First-principles data

Q: What does r2SCAN give for Fe substituting for Nb in La2NbO5 (space group I4/m) (1 in 4) (remark: doubtful: two programs disagree under PBEsol)?
A: The energy of substitution is 2.76 eV.

Q: What does LDA give for a (001) slab of MnGaSn intermetallic (space group I4/mmm) (6.1 Å film)?
A: The mean density of states in a window of roughly ±0.2 eV centred on EF is 0.982 states/eV per atom, the electron spin polarization in an energy window around EF is -17.95 % and the highest spin moment of any atom is 2.046 Bohr magnetons.

Q: What does r²SCAN+D3(BJ) give for a neutral Zn vacancy in Sc2Zn3Al (space group P63/mmc) (36-atom cell, from the pure elements)?
A: The E_form is 1.87 eV.

Q: What does vdW-DF3-opt2 give for ω-Ti?
A: The mean density of states in a window of roughly ±0.4 eV centred on EF is 1.211 states/eV per atom.

Q: What does PET-MAD-S 1.6 (machine-learned potential) give for a (100) slab of PdZn₃ intermetallic (space group I4/mmm) (5.7 Å film)?
A: The E_surf is 1.26 J/m2.

Task: estimate the r2SCAN result for LiAuC₂ (lithium gold carbide) (space group P-6m2).
Answer: average volume per atom 16.4 Å3/atom

Q: What does TM give for Ga_Si in Ca₃Pt₄Si₂ (calcium platinum silicide) (space group C2/m) (1 in 6)?
A: The mean density of states in a window of roughly ±0.4 eV centred on EF is 0.479 states/eV per atom.

Q: What does LDA give for a (010) slab of MoAs₂ (molybdenum arsenide) (space group C2/m) (8.2 Å film)?
A: The mean density of states in a window of roughly ±0.2 eV centred on EF is 0.606 states/eV per atom.

Task: estimate the PBEsol result for Ca₆RhPt intermetallic (space group P-31c).
Answer: mean density of states in a window of roughly ±0.4 eV centred on EF 0.555 states/eV per atom

Task: estimate the r2SCAN result for Ag₈Al₇Sn intermetallic (space group C2/m) (close pair).
Answer: shortest Sn–Sn distance 3.020 Å

Task: estimate the LDA result for YSc₂Al₃N₆ (yttrium scandium aluminum nitride) (space group P2/m).
Answer: calculated energy band gap 0.64 eV

Q: What does PBEsol give for a (010) slab of MnPt₆Zn₅ intermetallic (space group Cmmm) (18.1 Å film) (remark: not the ground state)?
A: The mean density of states in a window of roughly ±0.2 eV centred on EF is 0.334 states/eV per atom, the electron spin polarization in an energy window around EF is -7.48 % and the highest spin moment of any atom is 3.786 Bohr magnetons.

Task: estimate the PBEsol result for a (001) slab of Pt₂Ni intermetallic (space group I4/mmm) (22.0 Å film).
Answer: E_surf 2.04 J/m2

Task: estimate the HSE06 result for a slab cut parallel to the (100) plane of Ni₂AuZn intermetallic (about 8 Å thick (on the ordered crystal's own axes)) (remark: doubtful: the cells may be in different spin or electronic states, so their differences needn't come from the stated change).
Answer: E_vac − EF 4.90 eV

Task: estimate the r2SCAN result for the (001) Ca₂LaO₆Sb surface (space group P2₁/c) (8.2 Å film) (remark: doubtful: the cells may differ in a second way, such as a distortion that only some of them made, so their differences needn't come from the stated change).
Answer: E_surf 1.23 J/m2

Q: What does PBEsol give for neutral antisite vanadium on the Cu sublattice (2-fold site) in vesignieite BaCu₃H₂O₁₀V₂ (space group C2/m) (36-atom cell, from the pure elements) (remark: not the ground state)?
A: The E_form is -4.41 eV.

Task: estimate the optB88-vdW result for ordered PtGe₀.₅Sn₀.₅ (space group Pmmn).
Answer: mean density of states in a window of roughly ±0.2 eV centred on EF 0.421 states/eV per atom

Task: estimate the HISS result for Mo substituting for Mg in Mg2SiO4 (space group Fd-3m) (1 in 16) (remark: doubtful).
Answer: calculated max. energy gap near EF 3.906 eV
In the lab, undoped Mg2SiO4 (forsterite, Pnma) shows a band gap of 8.7 eV (300 K, normal-incidence specular reflectance).

Q: What does GFN1-xTB (tight binding) give for Ga_Si (site 2 of 5) in CSi₄ (space group Imm2) (1 in 40)?
A: The mean density of states in a window of roughly ±0.4 eV centred on EF is 0.110 states/eV per atom.

Task: estimate the HISS result for a (100) slab of TiVO₄ (titanium vanadium oxide) (space group Pmma) (7.6 Å film) (remark: doubtful: the result may have an error that comes from the set-up or the analysis).
Answer: highest spin moment of any atom 1.303 Bohr magnetons

Q: What does vdW-DF3-opt2 give for a (110) slab of SrPbSe₂ (strontium lead selenide) (space group P4/mmm) (18.4 Å film) (remark: doubtful: it includes the strain energy of another functional's geometry)?
A: The E_surf is 0.31 J/m2.

Task: estimate the vdW-DF-cx result for Pb4ZnCdSn2Te8 (space group I4/mmm).
Answer: formation energy from the elements -0.30 eV atom⁻¹

Q: What does HSE06 give for W substituting for Hf in HfTi5N5 (space group C2/m) (1 in 4) (remark: doubtful: it includes the strain energy of another functional's geometry)?
A: The energy of substitution is 3.42 eV.

Q: What does HSE06 give for Sr substituting for K in KAuCdSe2 (space group P-1) (1 in 6) (remark: doubtful: it includes the strain energy of another functional's geometry)?
A: The energy of substitution is 0.19 eV.

Task: estimate the r2SCAN result for Pd_Co in Nb₃Mo₃CoAl intermetallic (space group R3) (1 in 4).
Answer: mean density of states in a window of roughly ±0.4 eV centred on EF 0.869 states/eV per atom, electron spin polarization in an energy window around EF 5.33 %, M_tot per cell 8.034 Bohr magnetons and highest spin moment of any atom 1.738 Bohr magnetons

Task: estimate the HSE06 result for neutral Zr_Zn in Zr₂RuZn₃ intermetallic (space group R-3m) (24-atom cell, from the pure elements) (remark: doubtful: it includes the strain energy of another functional's geometry).
Answer: E_form 0.64 eV

Task: estimate the HSE06 result for a (100) slab of Y₃IrO (yttrium iridium oxide) (space group Cmcm) (7.3 Å film).
Answer: E_vac − EF 3.07 eV

Q: What does r²SCAN+D3(BJ)+SOC give for P_Se (site 3 of 4) in Cd₂HgSe₂Te (space group Cm) (1 in 12) (remark: doubtful: it includes the strain energy of another functional's geometry)?
A: The energy of substitution is 1.77 eV.

Q: What does BLYP give for Fr2TaCl6 (space group Fm-3m)?
A: The mean density of states in a window of roughly ±0.2 eV centred on EF is 1.329 states/eV per atom.

Q: What does mBEEF give for Ag₂GeTe₃ (space group Cc) (remark: doubtful: the gap is so narrow that the bands may be crossed or inverted)?
A: The calculated lowest direct bandgap is 0.158 eV.

Task: estimate the LDA result for neutral V_Cr in Ta₂CrB₆ (tantalum chromium boride) (space group P6/mmm) (36-atom cell).
Answer: mean density of states in a window of roughly ±0.4 eV centred on EF 0.379 states/eV per atom and electron spin polarization in an energy window around EF 1.62 %

Task: estimate the LDA result for a slab cut parallel to the (001) plane of Au₃Ag₆In₂ intermetallic (about 10 Å thick (on the ordered crystal's own axes)).
Answer: E_vac − EF 4.75 eV